DFT results

* TeSe2 [R-3m], 2D form, 2-layer: rVV10 calculated Eg 0.3 eV
* Pd3Ge [Pnma]: DFT-HSE06 calculated Eg 0.0 eV
* Al2GaAg3 [Pmmn]: DFT-PBEsol calculated Eg 0.0 eV
* Co2Cu2In3Sb3 [P3m1]: DFT-HSE06 calculated Eg 0.0 eV